First-principles data

## hydroxylated m-ZrO2(-111) slab with 4.5 bridge-bonded OH per nm² of surface, Zr atom (in C9H17N2O3Zr; bonded to 2 N and 5 C, and to 2 O of the surface) of the adsorbed product of the step O-Zr(C5H5)(NMe2)2* + O3 → O-Zr(C5H5)(NMe2)(NMeCH2-OOOH)* (earlier: ZrCp(NMe2)3 binds at O-H and loses NMe2 as HNMe2), adsorbed at an areal density of 0.75/nm²
r2SCAN ΔSCF on r2SCAN+rVV10 geometries results
remark: not checked against measurements; the product may have lower forms; less sure for a transition metal in a compound
Zr 3d5/2 core-level binding-energy shift relative to Zr bonded to 3 N and 5 C in gaseous ZrCp(NMe2)3: 0.28 eV
initial-state part of the Zr 3d5/2 shift (relative to Zr bonded to 3 N and 5 C in gaseous ZrCp(NMe2)3): 1.22 eV
final-state (screening) part of the Zr 3d5/2 shift (relative to Zr bonded to 3 N and 5 C in gaseous ZrCp(NMe2)3): -0.94 eV